Calculated properties

We ran GGA-PBEsol on Ti2WAl5 (Pmm2) (+2% biaxial strain in the (001) plane) and found that its volume is 15.7 Å³ per atom.
We ran GGA-PBEsol on ordered Ba0.5Sr0.5TiO3 (Fm-3m) (-3% uniaxial strain along [111]) and found that its mean electron mass is 0.53 electron masses.